Calculated properties

Task: estimate the LC-ωPBE result for CsYTe3O8 [R-3] (on the r2SCAN structure).
Answer: computed band gap 9.8 eV

Q: What does HSE06 give for calcite-type FeBO3 (r2SCAN+U relaxed structure)?
A: The computed band gap is 3.7 eV.